Simulation summary

gas-phase dissociative ionization e⁻ + MgPhCl → MgCl⁺ + Ph + 2 e⁻
functional: r2SCAN-D4//ωB97X-D3(BJ)
remark: not checked against measurements
0 K thermochemical limit for the reaction: 10.55 eV

a-In-Zn-O (cation ratio In:Zn = 1:2), O atom (bonded to 2 In and 1 Zn; to 3 In and 1 Zn without the defect; 2.79 Å from the defect) at an O vacancy (charge +2; the missing O was bonded to 2 In and 2 Zn; nearest metals Zn at 1.7 Å, In at 2.2 Å, In at 2.3 Å, Zn at 2.9 Å and Zn at 3.2 Å)
functional: LAK on r2SCAN geometries
remark: such values missed their lab check; a learned potential made the glass
¹⁷O C_Q: 2.40 MHz

the reaction SiH4* → SiH3* + H* on Si-terminated NiSi2(111) precovered with 1.7 PF3 per nm², 1.15 nm² cell
functional: harmonic transition-state theory on RPBE//rev-vdW-DF2
remark: an adsorbed state may be short-lived
log10 of the reverse reaction rate per site in s⁻¹ at unit coverages and 300 °C: -0.6

Ge(111) bearing one Cl per top Ge atom, following adsorption of 1.6 Cl per nm², removal of one surface atom as GeCl4(g), 1.25 nm² cell
functional: HSE06//r2SCAN+rVV10
remark: not checked against measurements; a rebuilt layer, which a real surface needn't reach; an upper bound
removal energy at the easiest site found, with any ligands taken from the surface: 0.80 eV

cubic gallium arsenide, H–O complex (H_i–O_As), charge 0, C3v symmetry, local vibrational mode: the 3rd highest of 4, shared by the defect's O and H, 2-fold degenerate
functional: r2SCAN
remark: the cell may be too small
change in harmonic vibrational frequency upon ¹⁸O labeling of the ¹⁶O atom of the defect: -17.5 1/cm

amorphous In-Zn oxide (In:Zn = 5:1), O atom (bonded to 3 In; 1.79 Å from the defect) at interstitial H (charge +1; as a hydroxyl; nearest metals In at 2.6 Å, In at 2.7 Å, In at 2.8 Å, In at 2.9 Å and In at 3.1 Å)
functional: r2SCAN
remark: not checked against measurements; a learned potential made the glass; without the cell's charged background, about 0.2 eV higher per unit of positive charge; with the core hole its sign may differ
initial-state O 1s core-level binding energy shift relative to the O average in the defect-free film: -0.27 eV
ΔEB(O 1s, initial state) with respect to the same site in the defect-free cell: 0.26 eV

bare (001) surface of monoclinic HfO2, surface Hf atom (bonded to 6 O and H; 1.2 Å below the adsorbate-free surface's top heavy atom) beside reacted B2H6 (split into BH2 (on Hf and O) and BH4 (on Hf)), coverage 0.95 per nm²
functional: HSE06 ΔSCF on r2SCAN+rVV10 geometries
remark: its lab check passed, but had no case like this; the surface is metastable, as it has a lower form; its calibration, in a metal, may not carry over; other products may be lower; less sure for a transition metal in a compound
Hf 4f7/2 binding energy (referenced to the vacuum level of the adsorbate-free surface, calibrated to one measured line): 22.34 eV

amorphous In-Ga oxide (In:Ga = 1:2), O atom (bonded to 1 In and 2 Ga; 3.93 Å from the defect) at an O vacancy holding one H (charge -1; as H on metal; the missing O was bonded to 2 In and 1 Ga; nearest metals In at 1.9 Å, In at 1.9 Å, Ga at 1.9 Å, In at 3.3 Å and Ga at 3.5 Å)
functional: r2SCAN
remark: not checked against measurements; a learned potential made the glass; metals trap two of the electrons, and in HSE06 such forms are almost never as stable as charge +1; without the cell's charged background, about 0.2 eV higher per unit of positive charge; with the core hole its sign may differ
initial-state O 1s core-level binding energy shift relative to the O average in the defect-free film: -0.22 eV
ΔEB(O 1s, initial state) with respect to the same site in the defect-free cell: -0.17 eV

beryllium in P63/mmc, in shear on (10-10) along [-12-10], other stresses relaxed
functional: r2SCAN
τ_true(γ = 1.4%): 2.06 GPa
τ_true(γ = 3.5%): 5.05 GPa
τ_true(γ = 7%): 9.45 GPa
τ_true(γ = 10.5%): 12.7 GPa
τ_true(γ = 12.2%): 13.7 GPa
τ_true(γ = 14%): 14.3 GPa

otherwise uncovered (110) surface of InSb, reaction H* + H* → H2(g) (recombinative desorption) at two bonded surface atoms (In-H and Sb-H), 1.80 nm² cell
functional: rev-vdW-DF2//r2SCAN+rVV10
remark: not checked against measurements
reaction energy with products at infinite separation: -0.43 eV
ΔE(ads. products), pre-desorption reaction energy: -0.49 eV
E_des of the gaseous product: 0.06 eV

hydroxylated α-Al2O3(0001), with 15.3 bridging OH per nm², reaction O-Ta(NMe2)4* + H2O → O-Ta(NMe2)3(OH)* + HNMe2 (co-reactant's ligand exchange; following O-H* + Ta(NMe2)5 → O-Ta(NMe2)4* + HNMe2; the grafted Ta is bonded to one O of the surface), 1.37 nm² cell
functional: RPBE//r2SCAN+rVV10
remark: r2SCAN+rVV10 missed its lab check on barriers; a higher saddle may lie on the way
ΔE‡ relative to the adsorbed reactants: 0.72 eV
transition-state energy relative to the separated reactants: 0.54 eV
reverse activation energy relative to the adsorbed products: 1.41 eV

reaction Rh(EtCp)(cod)* → Rh(cod)* + (EtCp)* on Rh(211) precovered with 7.9 NH per nm², 1.78 nm² cell, cod: 1,5-cyclooctadiene
functional: harmonic transition-state theory on RPBE//rev-vdW-DF2
remark: any barrier to entering the layer is left out; only an estimate, as no saddle converged; may be too fast, as any rise to the separated fragments isn't counted
log₁₀ of the reaction probability per gas-surface collision at 300 °C, without blocking by the layer: -34.9

a-In-Ga-O (cation ratio In:Ga = 3:1), O atom (bonded to 3 In; to 4 In without the defect; 1.98 Å from the defect) at an O vacancy (charge +2; the missing O was bonded to 3 In; nearest metals In at 2.2 Å, In at 2.3 Å, In at 2.4 Å, Ga at 3.6 Å and Ga at 3.8 Å)
functional: r2SCAN
remark: not checked against measurements; a learned potential made the glass; includes a lasting rearrangement of the glass; without the cell's charged background, about 0.2 eV higher per unit of positive charge; with the core hole its sign may differ
initial-state O 1s core-level binding energy shift relative to the O average in the defect-free film: 0.40 eV
ΔEB(O 1s, initial state) with respect to the same site in the defect-free cell: 0.73 eV

Zr lattice diffusion in face-centred cubic Al
functional: RPBE
remark: the same calculation in r2SCAN missed its lab check
Arrhenius activation energy for diffusion, including any point-defect formation term: 1.77 eV

gas-phase oxidative addition CoCp(CO) + GeH4 → CoH(GeH3)Cp(CO)
functional: ωB97X-D3(BJ)
Ge–H distance in the product (broken bond): 2.31 Å
Mayer bond order of the broken Ge-H bond in the product: 0.10
length of the newly formed Co–Ge bond in the product: 2.29 Å
Co–Ge Mayer bond order in the product (new bond): 0.79
length of the newly formed Co–H bond in the product: 1.46 Å
Co–H Mayer bond order in the product (new bond): 0.75

the reaction Ti(N(CH3)2)4* → Ti(CH3NCH2)(N(CH3)2)3* + H* on Si-terminated C54-TiSi2(111) precovered with 8.8 Si per nm², 1.82 nm² cell
functional: harmonic transition-state theory on RPBE//rev-vdW-DF2
remark: the search may have missed a lower arrangement of the layer; may be too fast, as any rise to the separated fragments isn't counted
log₁₀ of the surface reaction probability per collision from the gas phase at 300 °C: -19.7

a-In-Ga-O (cation ratio In:Ga = 1:1), O atom (bonded to 1 In and 2 Ga; to 1 In and 3 Ga without the defect; 2.14 Å from the defect) at an O vacancy holding two H (charge +2; as one H on metal and a hydroxyl; the missing O was bonded to 2 In and 2 Ga; nearest metals Ga at 2.0 Å, In at 2.3 Å, Ga at 2.3 Å, In at 3.0 Å and In at 3.3 Å)
functional: HSE06 on r2SCAN geometries
remark: such values missed their lab check; a learned potential made the glass
¹⁷O C_Q: 4.32 MHz

ZnTe in F-43m, Al on Zn's site next to a vacancy of Te, charge +1, Cs symmetry
functional: PBEsol at r2SCAN's lattice
remark: the structure may be metastable in r2SCAN
Al–Zn bond length at the defect (64-site supercell, single k-point): 2.621 Å

a-Ga-Zn-O (cation ratio Ga:Zn = 5:1), O atom (bonded to 3 Ga; 2.73 Å from the defect) at an O vacancy (charge 0; the missing O was bonded to 2 Ga and 1 Zn; nearest metals Ga at 1.6 Å, Ga at 1.7 Å, Zn at 2.6 Å, Ga at 3.0 Å and Ga at 3.3 Å)
functional: HSE06 on r2SCAN geometries
remark: such values missed their lab check; a learned potential made the glass
¹⁷O C_Q: 6.29 MHz

bare (111) face of Cu2O, surface Cu atom (bonded to O, and to Cl of the adsorbate; 0.5 Å below the adsorbate-free surface's top heavy atom) beside reacted AlMe2Cl (split into CH3AlCl (on Cu and O) and CH3O (with O from the slab, with no bond to the surface)), coverage 0.81 per nm²
functional: HSE06 ΔSCF on r2SCAN+rVV10 geometries
remark: its lab check passed, but had no case like this; another termination may be more stable; the surface is metastable, as it has a lower form; other products may be lower; less sure for a transition metal in a compound
ΔEB(Cu 2p3/2) relative to the substrate line: 0.60 eV

tetragonal rutile tin dioxide, Zn–Al complex (ZnSn–AlSn), charge -2, spin 1/2, about Cs symmetry, nucleus: Sn with 6 O at 1.99 to 2.15 Å, 2.15 Å from the atom with the most spin
functional: DD-PBE0 on HSE06 geometries
N↑ − N↓ in the atom's Voronoi cell: -0.006 electrons

Ti2AlC in P63/mmc, interstitial Ar (Ar_i), most stable site, Ar next to 2 Ti and 3 Al, host Al displaced off the lattice sites
functional: r2SCAN
smallest ħω of the three localized Ar modes in a rigid host lattice: 25 meV
Ar vibrational energy ħω (middle of three modes, frozen host lattice): 25 meV
highest vibrational mode energy ħω of Ar (host atoms fixed): 39 meV

tetragonal PTO in P4mm, Ce substitutional on Pb
functional: r2SCAN with HSE06 band edges
remark: a further charge may be stable; not checked against measurements
maximum stable charge state, q_max: 2 e

bare W(110), ordered monolayer of the thiol C7H8S (R-SH → RS* + ½ H2, R = benzyl)
functional: optB88-vdW on rev-vdW-DF2 geometries
remark: not checked against measurements; a small difference, which magnifies errors
reaction energy per additional molecule as coverage goes from 3.54 to 4.04 nm⁻² (negative if favourable): -1.7 eV
reaction energy per additional molecule as coverage goes from 4.04 to 4.72 nm⁻² (negative if favourable): -3.4 eV

bare (100) face of TiN, N atom (in C4H12HfN2; bonded to 2 C and Hf) of the adsorbed product of the step Hf(NMe2)3* → Hf(NMe2)2* + NMe2* (earlier: Hf(NMe2)4 dissociates at its bond to NMe2), coverage 0.86 per nm²
functional: r2SCAN ΔSCF on r2SCAN+rVV10 geometries
remark: its lab check passed, but had no case like this; the program warned about the relaxation's electronic state; the product may have lower forms; the hole is probably overscreened in this small cell
N 1s binding energy (referenced to the Fermi level, calibrated to one measured line): 398.48 eV
ΔEB(N 1s) relative to the substrate line: 1.27 eV
final-state contribution to the N 1s core-level shift relative to the substrate peak: 1.38 eV

homogeneous gas reaction in which NbI5 and Al(CH3)2Cl swap ligands to yield NbClI4 and Al(CH3)2I
functional: PBE0-D3(BJ)//ωB97X-D3(BJ)
remark: not checked against measurements
298 K reaction enthalpy: 4.8 kJ mol⁻¹

a-In-Zn-O (cation ratio In:Zn = 2:1), In atom (bonded to 5 O; 3.74 Å from the defect) at an O vacancy holding two H (charge 0; as two H on metals; the missing O was bonded to 1 In and 2 Zn; nearest metals Zn at 2.0 Å, In at 2.1 Å, Zn at 2.3 Å, In at 3.4 Å and In at 3.4 Å)
functional: r2SCAN
remark: such values missed their lab check, which had only other elements; a learned potential made the glass
¹¹⁵In NQCC (C_Q): -253 MHz
quadrupole asymmetry parameter η: 0.18

substitutional Cl on a Ti site at the C54 TiSi2(001)/N-terminated TiN(111) coincidence interface, one solute atom per 1.38 nm², matched at 7:19 surface cells, rotated by 4.2°, TiN strained by -3.1% and -3.6%, with a the shortest axis and c the longest
functional: PBEsol
remark: not checked against measurements; an idealized interface, with no sites tried inside the TiN; the solute relaxes over 1 Å off that site
E_seg,min (from a substitutional site in bulk TiSi2, negative if bound): -2.63 eV

FeF3(01-12) at its fivefold site, reaction Fe* + 3 F* + 2 Hacac(g) → Fe vacancy + FeF(acac)2(g) + 2 HF(g) at a top Fe atom (originally bonded to 5 F), 1.33 nm² cell
functional: HSE06-D3(BJ)//r2SCAN+rVV10
remark: r2SCAN+rVV10 missed its lab check on which materials etch
overall ΔE per removed atom: 3.20 eV

diamond cubic Si in Fd-3m, C on Si's site next to In on Si's site, charge 0, spin 1/2, about Cs symmetry, nucleus: In with 1 C at 2.31 Å and 3 Si at 2.56 to 2.61 Å, part of the defect, 2.61 Å from the atom with the most spin
functional: HSE06
remark: the cell is far too small for this state
N↑ − N↓ in the atom's Voronoi cell: 0.064 electrons
s-orbital spin population in the atom's PAW sphere: -0.001 electrons
p contribution to the site's PAW-sphere spin magnetisation: 0.077 electrons
d contribution to the site's PAW-sphere spin magnetisation: 0.012 electrons

a-Ga-Zn-O (cation ratio Ga:Zn = 2:1), Ga atom (bonded to 4 O; 2.71 Å from the defect) at interstitial H (charge -1; as H on metal; nearest metals Ga at 1.6 Å, Ga at 2.7 Å, Zn at 3.0 Å, Zn at 3.0 Å and Ga at 3.1 Å)
functional: r2SCAN
remark: such values missed their lab check; a learned potential made the glass; usually not the lowest form at this charge; the sign means little, as η is near 1
⁷¹Ga quadrupolar coupling constant C_Q: 16.3 MHz
quadrupole asymmetry parameter η: 0.95

C on O's site with added H near the interface of amorphous Al2O3 on amorphous In3GaZn2O8, 2.3 Å into the amorphous In3GaZn2O8 from interface 1
functional: r2SCAN
remark: one site in one model; the passivant doesn't stay bonded at the defect; its depth differs with its charge; this method missed its lab check
O-H bond distance, charge state +7: 0.971 Å
harmonic O-H stretching-mode wavenumber (q = +7): 3668 1/cm
O-H stretch wavenumber with anharmonic correction, charge +7: 3491 1/cm
harmonic O–D stretching frequency, charge state +7: 2670 1/cm
anharmonic stretch wavenumber of the O-D bond, charge +7: 2576 1/cm